formula & space group & system & functional & remark & result \\
\hline
the reaction CHCHCHCHC* → CCHCHCHC* + H* on Ir(111) & - & - & rev-vdW-DF2 & this method missed its lab check & activation energy from the adsorbed reactant 0.52 eV \\
a rearranged form of amorphous SiO2 with OH, after adsorbing 4.1 HCl per nm² & - & 1.45 nm² cell & r2SCAN+rVV10 & a rebuilt layer, which a real surface needn't reach; from a provisional projection; one patch of a glass that a learned potential made & mean Cl-Si ICOHP for added Cl bonded to 1 Si -8.09 eV; ICOBI bond index of the Cl–Si bonds, averaged over added Cl with Si coordination number 1 0.91 \\
non-crystalline Si$_{4}$O$_{5}$N$_{2}$ & - & one Ar atom, at the bottleneck of one simulation cell, within a ring of 6 Si, 1 N and 5 O, centered 1.97 Å from the nearest atom of the unperturbed glass, shortest contact Ar···O 2.54 Å & r2SCAN+rVV10 & a learned potential made the glass & length of the diffusive jump over the energy barrier 7.7 Å; maximum host-atom displacement between the endpoints of the migration step 0.2 Å; diffusion barrier of that individual hop from its less stable site, with coarser settings 2.03 eV; barrier height of that single hop above the lower of its two minima, at coarser numerical settings 2.42 eV \\
the reaction MoBr4(g) + 2 HCHO(g) → Mo(s) + 2 CO(g) + 4 HBr(g) & - & - & RPBE//rev-vdW-DF2 & this method missed its lab check, putting depositions too far uphill & electronic energy of reaction 1.74 eV; Gibbs free energy of reaction at 200 °C and 1 bar partial pressure of each gas -0.44 eV; Gibbs free energy of reaction at 300 °C and 1 bar partial pressure of each gas -0.82 eV; Gibbs free energy of reaction at 400 °C and 1 bar partial pressure of each gas -1.19 eV \\
amorphous InZnO_x (In/Zn = 1/3) & - & O atom (bonded to 1 In and 3 Zn; 3.96 Å from the defect) at an O vacancy (charge 0; the missing O was bonded to 1 In and 3 Zn; nearest metals In at 1.7 Å, Zn at 1.8 Å, Zn at 1.9 Å, Zn at 2.3 Å and Zn at 3.4 Å) & HSE06 on r2SCAN geometries & such values missed their lab check; a learned potential made the glass & C_Q (e²qQ/h) of ¹⁷O 1.62 MHz \\
isolated neutral B–Ar diatomic system & - & energetically most favorable electronic state identified & scalar-relativistic r2SCAN & - & highest occupied molecular orbital energy at a separation of 0.07 Å -3.37 eV; highest occupied molecular orbital energy at a separation of 0.1 Å -3.15 eV; highest occupied molecular orbital energy at a separation of 0.125 Å -3.10 eV; highest occupied molecular orbital energy at a separation of 0.15 Å -3.10 eV; highest occupied molecular orbital energy at a separation of 0.2 Å -3.08 eV; highest occupied molecular orbital energy at a separation of 0.25 Å -3.02 eV \\
amorphous InZnO_x (In/Zn = 1/1) & - & O atom (bonded to 3 In; 2.79 Å from the defect) at interstitial H (charge -1; as H on metal; nearest metals In at 1.8 Å, In at 2.0 Å, In at 2.9 Å, In at 2.9 Å and In at 3.0 Å) & LAK on r2SCAN geometries & such values missed their lab check; a learned potential made the glass; usually not the lowest form at this charge & C_Q (e²qQ/h) of ¹⁷O 3.39 MHz \\
amorphous 2:1:2 indium-gallium-zinc oxide & - & O atom (bonded to 1 In, 1 Ga and 2 Zn; 2.52 Å from the defect) at an O vacancy holding one H (charge -1; as H on metal; the missing O was bonded to 2 In and 2 Zn; nearest metals Zn at 2.0 Å, In at 2.1 Å, In at 2.3 Å, Zn at 2.4 Å and Ga at 2.7 Å) & HSE06 on r2SCAN geometries & such values missed their lab check; a learned potential made the glass; it may ionize in a larger cell; metals trap two of the electrons, and in HSE06 such forms are almost never as stable as charge +1 & C_Q (e²qQ/h) of ¹⁷O 2.90 MHz \\
polar orthorhombic HfO$_{2}$ & Pca2$_{1}$, No. 29 & Al at the Hf position (AlHf), charge 0, spin 1/2, about C1 symmetry, nucleus: O with 3 Hf at 2.02 to 2.10 Å, 2.8 Å from the atom with the most spin & HSE06 & a lower, rearranged state exists; the electron may be partly the host's own & p-orbital spin population in the atom's PAW sphere 0.014 electrons \\
amorphous 10:1:1 indium-gallium-zinc oxide & - & In atom (bonded to 6 O; to 5 O without the defect; 3.76 Å from the defect) at interstitial H (charge -1; as a hydroxyl; nearest metals In at 2.6 Å, In at 2.6 Å, In at 2.8 Å, In at 2.9 Å and In at 3.0 Å) & r2SCAN & not checked against measurements; a learned potential made the glass; it may ionize in a larger cell; metals trap two of the electrons, and in HSE06 such forms are almost never as stable as charge +1; includes a lasting rearrangement of the glass; without the cell's charged background, about 0.2 eV higher per unit of positive charge; with the core hole its sign may differ & initial-state contribution to the In 1s binding energy shift from the average over In atoms in the defect-free film -0.27 eV; In 1s binding energy shift in the initial-state approximation, relative to the same atom without the defect -0.29 eV \\
a shorted capacitor of polar (Pca21) Hf0.5Zr0.5O2 (001) between N-ended VN(111) electrodes & - & 8 cation planes thick, ordered alloy, rock-salt VN strained to fit the film, abrupt single-domain model, polarization counted from cubic fluorite & RPBE on r2SCAN+rVV10 geometries & not checked against measurements; an electrode reconstructed; sensitive to spin & out-of-plane internal field E$_{int}$ in the film (positive if parallel to the polarization) 5.5 MV/cm \\
isolated neutral Se–Sr diatomic system & - & ΔE = E$_{pair}$ − ΣE_atom, lowest electronic state identified & scalar-relativistic ωB97M-V & not checked against measurements & pair potential V(r) at r = 0.7 Å 641.3 eV; pair potential V(r) at r = 0.8 Å 393.3 eV; pair potential V(r) at r = 0.9 Å 254.9 eV; pair potential V(r) at r = 1 Å 170.1 eV; pair potential V(r) at r = 1.1 Å 114.9 eV; pair potential V(r) at r = 1.2 Å 77.67 eV \\